Computed values

HSE06+SOC run on trigonal Bi₄SnS₇ (P3̄m1) finished: intrinsic Seebeck coefficient along the a axis at 300 K = -580 μV K⁻¹, intrinsic Seebeck coefficient along the a axis at 600 K = -298 μV K⁻¹, intrinsic Seebeck coefficient along the a axis at 900 K = -210 μV K⁻¹